Si, Sc substitutional (ScSi), charge 0, spin 1/2, about Cs symmetry, nucleus: Si with 4 Si at 2.35 to 2.36 Å, 7.19 Å from the atom with the most spin | r2SCAN on HSE06 geometries (remark: sensitive to the k-mesh; the isotropic part lacks core polarization) | Fermi-contact hyperfine coupling a for silicon-29: -4.69 MHz | axial component b of the ²⁹Si hyperfine tensor (A∥ = a + 2b): -1.30 MHz